Computed values

WC run on monoclinic Pb4SSe2Te (Cm), 2D sheet, 1 layer finished: calculated Eg = 1.14 eV
HSE06+D3(BJ)-ATM run on monoclinic MoS10W4 (Cm), 2D sheet, 1 layer finished: calculated Eg = 2.44 eV